Computed values

Formula	System	Method	Remark	Fraction of carriers in layer 1 from the bottom at a hole density of 3×10¹³ cm⁻²	Fraction of carriers in layer 2 from the bottom at a hole density of 3×10¹³ cm⁻²	Fraction of carriers in layer 3 from the bottom at a hole density of 3×10¹³ cm⁻²	Fraction of carriers in layer 4 from the bottom at a hole density of 3×10¹³ cm⁻²	Fraction of carriers in layer 1 from the bottom at a hole density of 1×10¹³ cm⁻²	Fraction of carriers in layer 2 from the bottom at a hole density of 1×10¹³ cm⁻²
4L-MoSe2 with an AbA–BcB–CaC–AbA stacking sequence	sites lettered from the bottom, anions in capitals, doped by two symmetric gates, carriers at 300 K, atoms held fixed	rev-vdW-DF2	not checked against measurements	0.12	0.27	0.37	0.25	0.05	0.25
4L-WS2 with an AbA–BcB–CaC–AbA stacking sequence	sites lettered from the bottom, anions in capitals, doped by two symmetric gates, carriers at 300 K, atoms held fixed	LDA	not checked against measurements	0.09	0.28	0.41	0.23	0.05	0.27